{"compound": "amorphous InGaZnO4 of low density (5.24 g/cm³)", "system": "In atom (neighbours O at 2.02, 2.07, 2.11 and 2.17 Å; nearest metal Zn at 3.25 Å; 4.5 Å from the defect) at an O vacancy (charge +1; the missing O was bonded to 1 Ga and 3 Zn; nearest metals Ga at 1.8 Å, Zn at 2.5 Å, Zn at 2.5 Å, Zn at 2.7 Å and Zn at 3.7 Å)", "method": "LAK on r2SCAN geometries", "remark": "not checked against measurements; a learned potential made the glass; the isotropic part lacks core polarization; this form is never the stable one in HSE06", "isotropic ¹¹⁵In HFCC [MHz]": 44.3, "smallest-magnitude principal value of the ¹¹⁵In hyperfine tensor [MHz]": 43.0, "principal hyperfine parameter A_ii of ¹¹⁵In (second largest in magnitude) [MHz]": 43.5, "largest-magnitude principal value of the ¹¹⁵In hyperfine tensor [MHz]": 46.3}